Computed values

| Crystal | Symmetry | Method | Average electron effective mass [m_0] |
|---|---|---|---|
| PbB2SiO6 | #148 | HSE06 | 1.38 |
| NaLi2SbBr6 | R-3 | r2SCAN | 0.94 |